Simulation summary

BiIn (space group P2/m, #10), ordered P2/m structure with 42% unlike-atom pairs / LDA (remark: doubtful: it includes the strain energy of another functional's geometry) / energy relative to the P2/m ordering with 50% unlike pairs: 14.10 meV/atom